Calculated properties

formula  space group  system  theory  remark  E_form [eV]
CdIn2GeO6  R3  V_In^{×} (site 1 of 2), 40 atoms per supercell, pure elements as reference  SOGGA  doubtful: it includes the strain energy of another functional's geometry  8.20
RhCo6Pt  P4/mmm  V_Pt^{×}, 32 atoms per supercell, pure elements as reference  r2SCAN  -  2.45
Ga6AlAs4Sb3  Cm  V_Sb^{×} (site 3 of 3), 42 atoms per supercell, pure elements as reference  LDA  doubtful: it includes the strain energy of another functional's geometry  2.86
SiS  -  neutral Si vacancy in a sheet, 48-atom cell, Si-rich  HSE06  doubtful: it includes the strain energy of another functional's geometry  2.04
Lu5Ga3O  Fmmm  V_Lu^{×} (4-fold site), 36 atoms per supercell, pure elements as reference  HSE06  doubtful: it includes the strain energy of another functional's geometry  2.82
HfTa2TiO8  Cm  neutral O vacancy (site 7 of 8), 36-atom cell, from the pure elements  PBEsol  -  6.08
Co3Sn4  R-3m  V_Sn^{×} (6-fold site), in the tin-rich limit, using a cell of 28 atoms  PET-OMat-S (machine-learned potential)  -  2.87
YSc4AlN6  P2/m  V_N^{×} (site 4 of 4), 24 atoms per supercell, pure elements as reference  MACE-MPA-0+D3(BJ) (machine-learned potential)  -  3.98
Ba6RhPd2Au  R3  neutral Pd vacancy (next to 6 Ba and 1 Rh), 30-atom cell, from the pure elements  r²SCAN+SOC  doubtful: it includes the strain energy of another functional's geometry  0.70
SrCaGa4O8  Imm2  neutral O vacancy (site 2 of 3), 28-atom cell, from the pure elements  PBEsol  -  3.65
D019 Mg3Y  P6_3/mmc  Mg_i^{×}, in the magnesium-rich limit, using a cell of 24 atoms  PBEsol  -  1.45
Sr2GdRuO6  P21/c  neutral Sr-on-Ru antisite, 40-atom cell, from the pure elements  PBEsol  not the ground state  1.11